The (110) surface of CaLa3Pt2 [Pmc21] (4.3 Å film) was studied in vdW-DF-cx, where its theoretical band gap equals 0.0 eV.

Within r²SCAN, a neutral Y vacancy in YScSe2 [R3m] (28-atom cell) is found to have a mean outward shift of the defect site's first shell of neighbours of 0.004 Å and a largest shift of a host atom of 0.132 Å.

Within PBEsol, a Ge dopant on an Al site in cubic Zr6InAl [Pm-3] (1/4 substitution) is found to have a substitution energy of -0.5 eV.

Within EV93, the (100) surface of Ir2Rh [I4/mmm] (4.0 Å film) (remark: doubtful) is found to have a density of states within about 0.2 eV of the Fermi level of 1.870 states/eV per atom.

Within PET-MAD-S 1.6 (machine-learned potential), Y3Rh2AuIn3 [P-62m] is found to have a formation energy of -0.8 eV/atom.

Within PBEsol+D3(BJ), a (11-20)-oriented rhombohedral SrCaNI surface [R-3m] (d_slab = 9.6 Å) is found to have an electron affinity of 1.8 eV.

Within PBEsol, a Ge dopant on a Si site in tetragonal NpPd2Si2 [I4/mmm] (1/10 substitution) (remark: not the ground state) is found to have a lattice constant a of 4.027 Å, a lattice constant c of 10.26 Å, a mean distance from the doped site to its 5 nearest neighbours of 2.487 Å and a change in volume per atom of 0.714 %.

Within r²SCAN, monoclinic BaLaCuS3 [P21/m] is found to have a lattice constant a of 8.850 Å, a lattice constant b of 4.120 Å, a lattice constant c of 8.897 Å, a density of 4.568 g/cm³, a mean distance to the nearest neighbour of 2.656 Å and a β of the conventional cell of 102.3 °.

Within DD-PBE0, a Pd dopant on a Cu site in chalcopyrite copper gallium sulfide (1/8 substitution) (remark: doubtful: the run may have ended in a false, metastable or unconverged electronic or spin state) is found to have a theoretical widest gap near the Fermi level of 1.013 eV and a theoretical gap between filled and empty levels of 0.000 eV. In experiments on undoped CuGaS2 (chalcopyrite, I-42d), the band gap is 2.4 eV (300 K).

a (110)-oriented β-tungsten surface (d_slab = 4.4 Å) was studied in PBEsol, where its surface energy equals 3.8 J/m2. As measured, W (Im-3m) has a mean surface energy of 2.9 J/m² (crystal-vapor).

trigonal AgZnGa [P3m1] was studied in r²SCAN, where its lattice constant a equals 2.939 Å and its lattice constant c equals 6.525 Å.

Within r²SCAN, Ti3VC2N2 [C2/m] is found to have a volume of 10 Å³/atom.

hexagonal LaRhGa [P-62m] was studied in PET-MAD-S 1.6 (machine-learned potential), where its formation energy equals -0.9 eV/atom.

Within PBEsol, a (10-10)-oriented hexagonal Ca3PdIn3Sn2 surface [P-62m] (d_slab = 6.5 Å) is found to have a density of states within about 0.2 eV of the Fermi level of 0.875 states/eV per atom.

Within r²SCAN, trigonal tantalum digermanide (TaGe2) [P3112] is found to have a density of states within about 0.4 eV of the Fermi level of 0.302 states/eV per atom.

Within HSE06, a (100) film of Ir8Rh (about 8 Å thick ({110} on the underlying cubic axes)) is found to have a work function of 4.7 eV.

A Sn dopant on a Co site in tetragonal RhCo8S8 [I4/mmm] (1/16 substitution) was studied in OFR2 (remark: doubtful: it includes the strain energy of another functional's geometry), where its substitution energy equals 3.4 eV.

N substituting for S in galena (PbS) [Fm-3m] (1 in 16) was studied in r²SCAN (remark: doubtful), where its substitution energy equals 3.7 eV.

Within HSE06, a neutral vacant P site in hexagonal MnMoP2 [P63/mmc] (32-atom supercell, elemental reference states) (remark: doubtful: it includes the strain energy of another functional's geometry) is found to have a formation energy of 3.1 eV.

a (010)-oriented monoclinic KGeF2Cl surface [P21/m] (d_slab = 5.9 Å) was studied in HSE06, where its theoretical smallest direct gap equals 5.160 eV.

A slab model of the (10-10) surface of Ti4Ir3 (around 13 angstroms thick, outermost titanium swapped out for hafnium) was studied in HISS, where its density of states within about 0.2 eV of the Fermi level equals 0.371 states/eV per atom.

orthorhombic Hf3Rh2PdGaAl2 [Amm2] was studied in LDA, where its theoretical band gap equals 0.0 eV.

Within HSE06, monoclinic GaGe3C3N [Pm] is found to have a volume of 12 Å³/atom.

monoclinic Ag8Cu [C2/m] was studied in EAM (force field) (remark: without LO-TO splitting), where its highest zone-center phonon frequency equals 181 cm-1.